Calculated properties

Crystal	Symmetry	Theory	Conduction-band effective mass [m0]
MgHgC$_4$N$_4$S$_4$	I-4	DFT-r2SCAN	2.03